InGa$_5$P$_3$SbAs$_2$ [Pm] | DFT (PBEsol) | energy of mixing from InGa5P3As3 and InGa5P3Sb3 in the Pm structure 7.813 meV/atom